Calculated properties

An atomically thin sheet of hafnium titanium vanadium selenide HfTi2VSe8 in P2/m (number of layers: 2) was studied in r2SCAN+D3(BJ), where its work function equals 5.75 eV. Within PBEsol+DMFT, La4Ni5PtMn2Si8 in I-42m is found to have a largest lasting moment of a d shell in the paramagnet of 2.831 μB and a largest instantaneous moment of a d shell of 3.174 μB. A neutral Be-on-Ge antisite in BeGePAs in Cc (40-atom cell) was studied in r2SCAN, where its mean outward shift of the defect site's first shell of neighbours equals -0.144 Å and its largest shift of a host atom equals 0.165 Å. the calcium palladium copper phosphide Ca2PdCuP2 in P-6m2 was studied in AM05 (remark: doubtful), where its density of states within about 0.4 eV of the Fermi level equals 0.276 states/eV per atom. An atomically thin sheet of lithium chromium bromide LiCrBr4 was studied in r2SCAN, where its lattice constant a equals 3.716 Å, its lattice constant b equals 6.614 Å and its height between the outermost atoms equals 2.904 Å. Within r2SCAN, the point defect N_Se (next to 2 Cu and 2 Ge) in orthorhombic Cu2GeSe3 (1/15 substitution) is found to have a lattice constant a of 3.843 Å, a lattice constant b of 11.65 Å, a lattice constant c of 5.502 Å, a mean distance from the doped site to its 4 nearest neighbours of 1.952 Å and a change in volume per atom of -4.781 %. EuFCl in P4/nmm was studied in OFR2, where its largest spin moment on one atom equals 6.475 μB. Within PBEsol, a neutral Sr interstitial in SrIr2Zn in R-3m (32-atom cell, from the pure elements) is found to have a formation energy of 0.49 eV.